crystal	space group	theory	result
TiPd14Cu	P4/mmm	r²SCAN	enthalpy of formation -0.20 eV per atom
TiNi12	I4/mmm	r²SCAN	logarithmic volume derivative of the magnetic moment 1.57; inverse volume compressibility 204 GPa
Ca2CoSbO6	P21/c	HSE06	maximum magnitude of the atomic-sphere moment μ(Co) 3.11 μ_B; maximum magnitude of the atomic-sphere moment μ(O) 0.14 μ_B
ZnTi3N2	P63/mmc	r²SCAN	interband contribution to ε2 at 3 eV 12; interband contribution to ε2 at 5 eV 5.8
BaCaZr8(PO4)12	P-1	r²SCAN	n(Ba 5p) per atom summed over filled states 5.9; barycentre of the filled part of the Ba 5p band referenced to the valence band edge Ev -10.34 eV; n(Zr 4d) per atom summed over filled states 1.7; barycentre of the filled part of the Zr 4d band referenced to the valence band edge Ev -3.76 eV; n(P 3p) per atom summed over filled states 1.0; barycentre of the filled part of the P 3p band referenced to the valence band edge Ev -4.90 eV
C21H14N2O2	P-1	r2SCAN+rVV10	enthalpy of formation 0.01 eV per atom
Ag2TeS	C2	r²SCAN	average Bader volume per Ag atom 20.1 Å³; average Bader volume per Te atom 30.2 Å³; average Bader volume per S atom 23.0 Å³
AcFe2PaO8	I-4m2	r2SCAN+U	net spin moment 0.00 μB/atom